First-principles data

At the r²SCAN molecular dynamics level, one impact of a neutral 50 eV Ar atom on fluorinated ($\bar{1}$11)-oriented surface of monoclinic-phase HfO$_2$ with fluorine at 18.3 atoms per square nanometre (incident along the normal, on a line that passes 1.88 Å from F 1.8 Å above the top and 1.18 Å from F 1.2 Å above the top, slab at 0 K) (remark: one trajectory, not a mean) shows a max. recoil KE of any F slab atom of 13.94 eV. At the DFT (r2SCAN) level, a Zn atom (with a share of the trapped electrons; neighbours O at 1.93 and 1.98 Å; nearest metal Zn at 2.47 Å; 1.63 Å from the defect) at an O vacancy with one H 4.2 Å away (charge -1; as H on metal; the missing O was bonded to 1 Ga and 3 Zn; the metals nearest to the vacant site are Zn at 1.4 Å, Zn at 1.4 Å, Zn at 1.6 Å, Zn at 3.4 Å and Zn at 3.4 Å) in amorphous In-Ga-Zn-O (In:Ga:Zn = 1:3:6) (remark: such values missed their lab check; a learned potential made the glass; metals trap two of the electrons, and in HSE06 such forms are almost never as stable as charge +1) shows a C_Q(⁶⁷Zn) of 44.8 MHz and a quadrupolar asymmetry parameter η$_Q$ of 0.34. At the G0W0@ωB97X-D3(BJ)//ωB97X-D3(BJ) level, gaseous SnClI2 (name: chlorodiiodotin) (remark: not checked against measurements) shows an ionization energy of occupied level 1, counted from the highest, degenerate levels grouped of 8.9 eV, an ionization energy of occupied level 2, counted from the highest, degenerate levels grouped of 10.0 eV, an ionization energy of occupied level 3, counted from the highest, degenerate levels grouped of 10.3 eV, an ionization energy of occupied level 4, counted from the highest, degenerate levels grouped of 10.5 eV, an ionization energy of occupied level 5, counted from the highest, degenerate levels grouped of 10.8 eV and an ionization energy of occupied level 6, counted from the highest, degenerate levels grouped of 11.1 eV. At the r²SCAN+rVV10 level, amorphous Si2N2O with 1.7 NH2, 3.4 OH and 3.4 NH per nm², after replacing 3.4 OH per nm² by Br (surface area of 1.18 nm² per cell) (remark: one patch of a glass that a learned potential made; the starting surface has a lower form) shows a broken back-bond count per simulation cell of 0. At the r²SCAN+rVV10 level, the reaction O-H* + AlMe3 → O-AlMe2* + CH4 (first ligand exchange) on 4H-SiC(0001), with one OH on each top Si atom (in-plane supercell area of 0.98 nm²) (remark: on the hexagonally stacked one of this polytype's two terraces; charges from the smooth valence density) shows a Bader charge on the reacting H atom in the transition state of 0.43 e, a Bader charge on the reacting Al atom in the transition state of 2.34 e and a Bader charge on the reacting C atom in the transition state of -0.56 e. At the r²SCAN+rVV10 on rescaled rev-vdW-DF2 geometries level, the Hf_Si defect 3.8 Å beneath the Co/Si-terminated (110) surface of CoSi$_2$ (remark: the same calculation in rev-vdW-DF2 missed its lab check on pure metals) shows a substitution energy E$_{sub}$ (Hf on the Si site, elemental solid reference states) of 0.50 eV. At the PBEsol on HSE06 geometries level, Zr-site Y complexed with Hf-site W in ordered Hf$_{0.5}$Zr$_{0.5}$O$_2$ (space group Pc, No. 7) (polar orthorhombic phase, Hf and Zr in alternate (001) planes, charge -1, spin 1, about C1 symmetry, nucleus: O with 1 W at 2.10 Å, 2 Zr at 2.15 to 2.30 Å and 1 Hf at 2.22 Å, 2.1 Å from the atom with the most spin) shows a Fermi contact hyperfine coupling a$_{iso}$ of ¹⁷O of 1.76 MHz, a ¹⁷O anisotropic hfi parameter (A∥ − a)/2 of 1.73 MHz and an atomic spin population (Voronoi partitioning) of 0.063 electrons. At the hybrid DFT (HSE06) level, Nb on Mg's site in MgAl2O4 spinel (space group Fd-3m) shows a luminescence band width at 300 K for capture of a hole by the defect with charge +1 of 0.82 eV. According to HSE06-D3(BJ)//r²SCAN+rVV10 with a ωB97M-V cluster correction, the etch step FNO(g) → F (held as an anion, near the surface but with no covalent bond to it) + NO (near the surface, with no covalent bond to it), with none of the surface's bonds parted, where the NO is held as a cation (the first reaction of FNO near the Si-Si back bond of (*Si)2(*SiCl)SiCl) on (2×1)-reconstructed Si(100) surface with each dimer atom capped by a single Cl (simulation cell of 1.18 nm²) (remark: not checked against measurements) has an adsorption energy of the pre-reaction complex (negative if exothermic) of -0.03 eV and an E(product) − E(separated reactants) of -0.02 eV. At the LAK on r²SCAN geometries level, the O atom (of those within 4 Å) whose 1s level changes most at an O vacancy holding two H (charge 0) in amorphous InGaO_x (In/Ga = 1/1) (remark: such values missed their lab check; a learned potential made the glass; some sites include a lasting rearrangement of the glass) shows a ¹⁷O NMR quadrupolar coupling magnitude abs(C_Q), averaged over 8 sites of 3.57 MHz, a ¹⁷O NMR quadrupolar coupling magnitude abs(C_Q), lowest of 8 sites of 1.72 MHz, a ¹⁷O C_Q magnitude (max of 8 sites) of 5.54 MHz and a ¹⁷O C_Q magnitude std. dev. (1σ, 8 sites) of 1.20 MHz. According to binary-encounter-Bethe (BEB) theory on Hartree-Fock orbitals with an ωB97M-V threshold, gaseous Pd(MeCp)(allyl) (name: (allyl)(methylcyclopentadienyl)palladium) (remark: not checked against measurements) has a total ionization cross section at an incident electron energy of 50 eV of 24.8 Å², a total ionization cross section at an incident electron energy of 70 eV of 26.3 Å², a total ionization cross section at an incident electron energy of 100 eV of 25.7 Å², a total ionization cross section at an incident electron energy of 200 eV of 20.6 Å², a total ionization cross section at an incident electron energy of 500 eV of 12.2 Å² and a total ionization cross section at an incident electron energy of 1000 eV of 7.45 Å². According to DFT (r2SCAN), Si-site B in zircon-type HfSiO$_4$ (spin magnetic moments of 2 and 1 μB in charge states +1 and 0, respectively) (remark: the same atoms are lower as another defect; one charge would lose its carrier to a band; this method missed its lab check) has a (+1/0) level relative to the valence band maximum of -0.08 eV and a (+1/0) level's depth below the conduction band minimum of 6.07 eV.